Computed values

Ba2CuOsO6 in I4/mmm | r²SCAN+U | Os–O nearest-neighbor distance 1.90 angstrom | Cu–O nearest-neighbor distance 2.00 angstrom | Ba–O nearest-neighbor distance 2.80 angstrom
Mg2FeRuP2 in Ibam | DFT-r2SCAN | Fe–P nearest-neighbor distance 2.29 angstrom | Ru–P nearest-neighbor distance 2.37 angstrom | Mg–P nearest-neighbor distance 2.61 angstrom